formula, system, functional, remark, defect transition level (+1/-1) above EV of In₀.₅Ga₀.₅As [eV]
an As vacancy near the interface of Al2O3 on In0.5Ga0.5As(110), "5.0 Å into the In0.5Ga0.5As from interface 1, the upper (110) face of In0.5Ga0.5As against Al2O3, at a site bonded to 2 Ga + 2 In", HISS, one site in one model; includes a wider rearrangement of the stack; the same calculation in HSE06 missed its lab check, 0.79